Q: What does DFT (r2SCAN) give for Ba2LaAg5S6 (C2/m)?
A: The highest polar longitudinal frequency is 326 cm-1.

Task: estimate the r²SCAN + spin-orbit coupling result for La2BiCuS5 (Pnma) (remark: The undoped crystal's own electrons and holes change the coefficient by 10 μV/K or more up to 10¹⁸ per cm³ at 900 K, and the second set's often at heavier doping and lower temperature too. Those values hang on the gap, and on giving electrons and holes the same relaxation time. r2SCAN usually makes a gap too narrow. HSE06 gives these bands a gap of 1.56 eV).
Answer: undoped conductivity over relaxation time (a, 600 K) 0.00010 ×10¹⁸ per Ω m s, undoped conductivity over relaxation time (a, 900 K) 0.0059 ×10¹⁸ per Ω m s, undoped conductivity over relaxation time (b, 600 K) 0.00018 ×10¹⁸ per Ω m s, undoped conductivity over relaxation time (b, 900 K) 0.013 ×10¹⁸ per Ω m s, undoped conductivity over relaxation time (c, 600 K) 4.1e-05 ×10¹⁸ per Ω m s and undoped conductivity over relaxation time (c, 900 K) 0.0022 ×10¹⁸ per Ω m s

Q: What does r²SCAN + spin-orbit coupling give for p-type carriers in AlSb (P42/mnm) (remark: The undoped crystal's own electrons and holes change the coefficient by 10 μV/K or more up to 10¹⁸ per cm³ at 900 K, and the second set's often at heavier doping and lower temperature too. Those values hang on the gap, and on giving electrons and holes the same relaxation time. r2SCAN usually makes a gap too narrow. HSE06 gives these bands a gap of 1.12 eV)?
A: The Seebeck coefficient at 600 K (doping 1e+18 per cm³) is 520 μV/K, the Seebeck coefficient at 600 K (doping 1e+19 per cm³) is 327 μV/K, the Seebeck coefficient at 600 K (doping 1e+20 per cm³) is 163 μV/K and the Seebeck coefficient at 600 K (doping 1e+21 per cm³) is 60 μV/K.

Q: What does r²SCAN and r²SCAN+rVV10 give for Nd2TeS2 (P-3m1)?
A: The electronic permittivity is 7.08, the ionic permittivity is 8.10, the refractive index is 2.66, the birefringence is 0.023, the reflectance below the gap is 0.206 and the electronic polarisability is 23.0 Å³ per formula unit.